When IrPW (Pnma) is calculated with r2SCAN, the distance between the nearest iridium and phosphorus atoms is 2.25 Å and the distance between the nearest tungsten and phosphorus atoms is 2.29 Å.

When C4H12Cu2F4N2O4 (C2/c) is calculated with r2SCAN+rVV10, the distance between the nearest hydrogen and oxygen atoms is 0.99 Å, the distance between the nearest hydrogen and carbon atoms is 1.08 Å, the distance between the nearest nitrogen and carbon atoms is 1.33 Å, the distance between the nearest hydrogen and fluorine atoms is 1.58 Å and the distance between the nearest copper and fluorine atoms is 1.91 Å.

We ran r2SCAN on O4Rb2SrZn2 (C2/m) and found that its distance between the nearest zinc and oxygen atoms is 1.90 Å, its distance between the nearest strontium and oxygen atoms is 2.48 Å and its distance between the nearest rubidium and oxygen atoms is 3.02 Å.

When Rb3Sc3HfS8 (R-3m) is calculated with r2SCAN+rVV10, the distance between the nearest hafnium and sulfur atoms is 2.56 Å, the distance between the nearest scandium and sulfur atoms is 2.59 Å and the distance between the nearest rubidium and sulfur atoms is 3.26 Å.

We ran r2SCAN on W3MnB3 (Cmcm) and found that its shortest B–B distance is 1.87 Å, its distance between the nearest manganese and boron atoms is 2.11 Å and its distance between the nearest tungsten and boron atoms is 2.32 Å.

We ran r2SCAN on GeMg5Ni6 (Immm) and found that its distance between the nearest nickel and germanium atoms is 2.42 Å and its distance between the nearest magnesium and nickel atoms is 2.54 Å.

When Au5Mg4Sc (P4/mmm) is calculated with r2SCAN, the distance between the nearest magnesium and gold atoms is 2.83 Å and the distance between the nearest scandium and gold atoms is 2.89 Å.

When BaMg4Zn2 (Cmmm) is calculated with r2SCAN, the shortest Zn–Zn distance is 2.69 Å, the distance between the nearest magnesium and zinc atoms is 2.84 Å and the distance between the nearest barium and zinc atoms is 3.53 Å.

We ran r2SCAN on AuMgZnZr (F-43m) and found that its distance between the nearest magnesium and gold atoms is 2.86 Å, its distance between the nearest magnesium and zinc atoms is 2.86 Å and its distance between the nearest zirconium and gold atoms is 2.86 Å.

When As2Ba4Sb (I-42d) is calculated with r2SCAN+rVV10, the distance between the nearest barium and arsenic atoms is 3.30 Å and the distance between the nearest barium and antimony atoms is 3.44 Å.

When CaO9P2Sb2 (Pnma) is calculated with r2SCAN, the distance between the nearest phosphorus and oxygen atoms is 1.52 Å, the distance between the nearest antimony and oxygen atoms is 2.03 Å and the distance between the nearest calcium and oxygen atoms is 2.28 Å.

We ran r2SCAN on Sc6Mn2Zn (Immm) and found that its shortest Mn–Mn distance is 2.47 Å, its distance between the nearest scandium and manganese atoms is 2.66 Å and its distance between the nearest scandium and zinc atoms is 2.88 Å.

We ran r2SCAN+rVV10 on Na2PbHfTe4 (P2/m) and found that its distance between the nearest hafnium and tellurium atoms is 2.89 Å, its distance between the nearest sodium and tellurium atoms is 3.12 Å and its distance between the nearest lead and tellurium atoms is 3.16 Å.

We ran r2SCAN on AgAlLa2S5 (Cmc21) and found that its distance between the nearest aluminum and sulfur atoms is 2.25 Å, its distance between the nearest silver and sulfur atoms is 2.51 Å and its distance between the nearest lanthanum and sulfur atoms is 2.82 Å.

When Ca2GaIr3 (R-3m) is calculated with r2SCAN, the distance between the nearest iridium and gallium atoms is 2.59 Å and the distance between the nearest calcium and iridium atoms is 3.02 Å.

When AlCa2Pt2Zn (Ibam) is calculated with r2SCAN, the distance between the nearest platinum and aluminum atoms is 2.50 Å, the distance between the nearest platinum and zinc atoms is 2.59 Å and the distance between the nearest calcium and platinum atoms is 3.11 Å.